Computed values

| crystal | space group | theory | unit-cell parameter a [Å] | cell parameter along the b axis [Å] | c-axis lattice parameter [Å] |
|---|---|---|---|---|---|
| Sc₅Co₄Si₆ | Immm | PBE | 3.903 | 9.008 | 13.09 |